r2SCAN shifted to the HSE06 gap predicts that Hf$_{2}$ON$_{2}$ (space group P1) has a direct absorption edge (α = 1 μm⁻¹) of 3.79 eV, a computed blueshift of the absorption onset from the bandgap of 0.66 eV, a direct absorption edge (α = 10 μm⁻¹) of 4.18 eV, a direct optical absorption coefficient α at λ = 589 nm of 0.00 per μm and an ideal PCE at 0.5 μm absorber thickness (direct transitions only) of 0.9 %.
r2SCAN+U shifted to the HSE06 gap predicts that Ba$_{2}$Ni(BO$_{3}$)$_{2}$ (space group C2/m) has a direct absorption edge (α = 1 μm⁻¹) of 5.44 eV, a computed blueshift of the absorption onset from the bandgap of 0.26 eV, a direct absorption edge (α = 10 μm⁻¹) of 5.89 eV, a direct optical absorption coefficient α at λ = 589 nm of 0.00 per μm and an ideal PCE at 0.5 μm absorber thickness (direct transitions only) of 0.0 %.
r2SCAN+rVV10 shifted to the HSE06 gap predicts that C$_{13}$H$_{14}$BrN$_{3}$O$_{2}$ (space group P$\bar{1}$) has a direct absorption edge (α = 1 μm⁻¹) of 4.39 eV, a computed blueshift of the absorption onset from the bandgap of 0.09 eV, a direct absorption edge (α = 10 μm⁻¹) of 4.47 eV, a direct optical absorption coefficient α at λ = 589 nm of 0.00 per μm and an ideal PCE at 0.5 μm absorber thickness (direct transitions only) of 0.0 %.
r2SCAN shifted to the HSE06 gap predicts that BaSc$_{2}$(SeO$_{3}$)$_{4}$ (space group P$\bar{1}$) has a direct absorption edge (α = 1 μm⁻¹) of 5.69 eV, a computed blueshift of the absorption onset from the bandgap of 0.05 eV, a direct absorption edge (α = 10 μm⁻¹) of 5.92 eV, a direct optical absorption coefficient α at λ = 589 nm of 0.00 per μm and an ideal PCE at 0.5 μm absorber thickness (direct transitions only) of 0.0 %.